compound & space group & case & functional & remark & formation energy relative to the most stable N site in the extreme Al-rich limit, where a native defect has zero formation energy [eV] & formation energy relative to the most stable N site in the extreme Y-rich limit, where a native defect has zero formation energy [eV] & E_f − E_f,min for N sites at mid-range chemical potentials [eV] \\
\hline
Al3Y & No. 194 & N–vacancy defect pair (N_i–V_Al), in a hole beside the vacant site & RPBE & not checked against measurements & 1.69 & 0.66 & 1.18 \\